At the HSE06 level, a (100)-oriented surface of Mg₄Ag₃ (space group I4/mmm) (5.0 Å thick film) (remark: doubtful) shows an average DOS within approximately ±0.2 eV of the Fermi level of 0.311 states/eV per atom.
At the HSE06 level, a (010)-oriented surface of LaYPt₂ (space group Amm2) (5.7 Å thick film) shows an average DOS within approximately ±0.2 eV of the Fermi level of 0.640 states/eV per atom.